rhombohedral Bi2Se3 (space group R-3m), As on Se's site, on the 6c site with 3 Bi neighbours at a mean 2.85 Å by HSE06 -> dNN(As–Se) at q = +5 2.38 Å, magnitude of the As displacement from its lattice site for defect charge +5 1.69 Å, dNN(As–Bi) at q = -1 2.78 Å, magnitude of the As displacement from its lattice site for defect charge -1 0.19 Å